Calculated properties

InGaZnO4 (amorphous, low density, 5.53 g/cm³), Ga atom (bonded to 5 O at 1.84 to 2.26 Å), quenched, defect-free, sample ID 8; DFT-r2SCAN (remark: such values missed their lab check; a learned potential made the glass); quadrupole coupling C_Q of ⁷¹Ga -14.4 MHz; field-gradient asymmetry η 0.76